{"formula": "amorphous Si3N4 with 4.3 NH2 and 4.3 NH per nm²", "case": "reaction [C6H4N3]* + MoO2Cl2 → Cl* + [C6H4N3]MoO2Cl at a full inhibitor layer of benzotriazole (bound by benzotriazole + NH2* → C6H4N3* + NH3; 3.4 per nm²), 1.16 nm² cell, gas at 10 Pa", "xc": "transition-state theory on r2SCAN+rVV10", "remark": "not checked against measurements; an unconfirmed saddle; its edge-sharing tetrahedra may be unusually reactive; one patch of a glass that a learned potential made; the slab has a lower form; with estimated vibrations", "log10 of the net rate per site in s⁻¹, ignoring competing reactions (250 °C)": -7.9, "log10 of the net rate per site in s⁻¹, ignoring competing reactions (400 °C)": -6.3, "log10 of the net rate per site in s⁻¹, ignoring competing reactions (550 °C)": -5.2}
{"formula": "amorphous HfO₂ surface bearing 6.7 OH groups per nm²", "case": "reaction SiMe2(nBu)(NMe2) → SiMe2(nBu)* + NMe2* (SiMe2(nBu)(NMe2) = butyl(dimethylamino)dimethylsilane), 1.19 nm² cell, gas at 10 Pa", "xc": "transition-state theory on optB88-vdW//r2SCAN+rVV10", "remark": "r2SCAN+rVV10 missed its lab check on sticking probabilities; a lower path may exist; crowded by its periodic images; one patch of a glass that a learned potential made; the product can fall back, so it assumes a further step that takes 1 s; with estimated vibrations", "log10 of the net rate per site in s⁻¹, ignoring competing reactions (150 °C)": -20.5, "log10 of the net rate per site in s⁻¹, ignoring competing reactions (250 °C)": -19.5, "log10 of the net rate per site in s⁻¹, ignoring competing reactions (350 °C)": -19.2, "log10 of the net rate per site in s⁻¹, ignoring competing reactions (450 °C)": -19.0}
{"formula": "clean Ru(0001)", "case": "reaction [C5H14NSi]* + SiH(NMe2)3 → NMe2* + [C5H14NSi]SiH(NMe2)2* (SiH(NMe2)3 = tris(dimethylamino)silane) at a full inhibitor layer of (dimethylamino)trimethylsilane (bound by SiMe3(NMe2) → SiC5H14N* + ½ H2; 1.9 per nm²), 1.57 nm² cell, gas at 10 Pa", "xc": "transition-state theory on rev-vdW-DF2//r2SCAN+rVV10", "remark": "not checked against measurements; from a constrained structure, not a true saddle; the final products' energy is unknown; with estimated vibrations", "log10 of the net rate per site in s⁻¹, ignoring competing reactions (150 °C)": -50.5, "log10 of the net rate per site in s⁻¹, ignoring competing reactions (250 °C)": -41.6, "log10 of the net rate per site in s⁻¹, ignoring competing reactions (350 °C)": -35.6}
{"formula": "amorphous SiO₂ surface bearing 4.1 OH groups per nm²", "case": "reaction [C2H3O2]* + Hf(OiPr)4 → OiPr* + [C2H3O2]Hf(OiPr)3 (Hf(OiPr)4 = tetraisopropoxohafnium) at a full inhibitor layer of acetic acid (bound by AcOH + OH* → C2H3O2* + H2O; 3.4 per nm²), 1.45 nm² cell, gas at 10 Pa", "xc": "transition-state theory on rev-vdW-DF2//r2SCAN+rVV10", "remark": "not checked against measurements; an unconfirmed saddle; one patch of a glass that a learned potential made; the slab has a lower form; with estimated vibrations", "log10 of the net rate per site in s⁻¹, ignoring competing reactions (150 °C)": -0.9, "log10 of the net rate per site in s⁻¹, ignoring competing reactions (250 °C)": -1.9, "log10 of the net rate per site in s⁻¹, ignoring competing reactions (350 °C)": -2.6}
{"formula": "clean W(110)", "case": "reaction HfCp(NMe2)3 → C11H22HfN3* + H* (by C-H scission; HfCp(NMe2)3 = (cyclopentadienyl)tris(dimethylamido)hafnium) at a full inhibitor layer of benzotriazole (bound by benzotriazole → C6H5N3*; 2.0 per nm²), 1.48 nm² cell, gas at 10 Pa", "xc": "transition-state theory on optB88-vdW//r2SCAN+rVV10", "remark": "not checked against measurements; a product has no bond to the surface, and might desorb; an unconfirmed saddle; assumes that the H is carried off; with estimated vibrations", "log10 of the net rate per site in s⁻¹, ignoring competing reactions (150 °C)": -4.4, "log10 of the net rate per site in s⁻¹, ignoring competing reactions (250 °C)": -4.8, "log10 of the net rate per site in s⁻¹, ignoring competing reactions (350 °C)": -5.1}